Q: What does PET-OMat-S (machine-learned potential) give for Ti3Ag in Pm-3n (-3% biaxial strain in the (001) plane) (remark: without LO-TO splitting)?
A: The highest Γ-point phonon frequency is 307 cm-1.